Computed values

When interstitial H near the interface of amorphous HfO2 on amorphous SiO2 (3.4 Å into the amorphous SiO2 from interface 1, bonded to 1 O at charge +1, bonded to 1 Si at charge -1) is calculated with HISS (remark: one site in one model; a metastable level in HSE06; the same calculation in HSE06 missed its lab check), the (+1/0) charge transition level above the a-HfO2 VBM is 5.89 eV and the (0/-1) charge transition level above the a-HfO2 VBM is 2.64 eV.